DFT results

SnNi$_2$Ti (110) [No. 225] (8.5 Å film) was studied in r2SCAN+rVV10, where its surface energy equals 1.82 J/m².
The neutral Au vacancy in CuAuY$_2$Si$_2$ [No. 187] (24-atom cell) was studied in hybrid DFT (HSE06), where its density of states within about 0.4 eV of the Fermi level equals 0.269 states/eV per atom.
Within r2SCAN+SOC, the (10-10) surface of Mg3Y3PtPd2 [P-62m] (6.3 Å film) is found to have a density of states within about 0.2 eV of the Fermi level of 0.737 states/eV per atom.
Within SG4, Bi$_2$Sn$_2$Ca (001) [No. 63] (6.9 Å film) is found to have a work function of 3.61 eV.
Within HISS, Ru$_3$V (10$\bar{1}$0) [No. 194] (4.7 Å film) (remark: doubtful: it includes the strain energy of another functional's geometry) is found to have a surface energy of 2.64 J/m².
Within DFT (r2SCAN), the (001) surface of Cu2In [Cmcm] (8.5 Å film) is found to have a density of states within about 0.2 eV of the Fermi level of 0.372 states/eV per atom.
Al$_2$Ni$_2$TaGe [No. 139] was studied in hybrid DFT (HSE06), where its energy of formation equals -0.47 eV per atom.
Within hybrid DFT (HSE06), Ga$_3$PtSc$_2$YGe$_2$ (010) [No. 38] (11.9 Å film) is found to have a work function of 3.55 eV.
Within DFT (PBEsol), NbSeI [No. 216] is found to have an energy of formation of -0.88 eV per atom.
Mo$_2$V$_2$S$_4$TeSe$_3$ [No. 6] was studied in r2SCAN+D3(BJ) (remark: doubtful: it includes the strain energy of another functional's geometry), where its energy of formation equals -0.86 eV per atom.
Zn$_2$La$_{13}$ [No. 2] was studied in SG4, where its density of states within about 0.4 eV of the Fermi level equals 1.456 states/eV per atom.
Al$_5$Ru$_6$Mo (001) [No. 71] (12.7 Å film) was studied in DFT (r2SCAN), where its work function equals 4.71 eV.
Within OFR2, the neutral Y vacancy in AlTaY [No. 129] (24-atom cell) is found to have a density of states within about 0.4 eV of the Fermi level of 0.889 states/eV per atom.
Within DFT (r2SCAN), a neutral Co-on-La antisite defect in NiCoLa$_2$N [No. 123] (30-atom cell) is found to have a density of states within about 0.4 eV of the Fermi level of 0.643 states/eV per atom, a spin polarisation near the Fermi level of -15.18 %, a net spin moment of the cell of 7.311 μB and a largest spin moment on one atom of 2.025 μB.
Mo$_2$V (010) [No. 11] (10.9 Å film) was studied in DFT (PBEsol), where its surface energy equals 3.13 J/m².
The neutral I vacancy (site 2 of 4) in a sheet of TiZrI$_4$ (36-atom cell) was studied in DFT (r2SCAN), where its ionization potential equals 4.22 eV.
Ge replacing Si in Rh$_2$CaSi$_2$ [No. 139] (1 in 10) was studied in MS-B86bl (remark: doubtful: it includes the strain energy of another functional's geometry), where its substitution energy equals 0.25 eV.
Within r2SCAN+SOC, Ti$_3$WHfC$_5$ [No. 160] is found to have a density of states within about 0.4 eV of the Fermi level of 0.230 states/eV per atom.
KGeH$_3$ [No. 11] was studied in r2SCAN+D3(BJ), where its mean electron mass equals 0.61 electron masses.
Within hybrid DFT (HSE06), O replacing P in Cu$_2$BaP$_4$ [No. 70] (1 in 24) is found to have a substitution energy of -0.98 eV.
The (100) surface of WFe2Ni [I-4m2] (3.6 Å film) was studied in PBEsol+DMFT, where its largest lasting moment of a d shell in the paramagnet equals 2.454 μB and its largest instantaneous moment of a d shell equals 2.713 μB.
Within DFT (PBEsol), Y2MnAsO8 [I-4m2] is found to have a bulk modulus of 135 GPa.
In$_5$Te$_2$SeS$_2$ [No. 166] was studied in PET-OMAD-S (machine-learned potential) (remark: without LO-TO splitting), where its top optical phonon equals 171 cm⁻¹.
In$_5$NAs$_3$Sb [No. 160] was studied in vdW-DF3-opt2, where its density of states within about 0.4 eV of the Fermi level equals 0.110 states/eV per atom.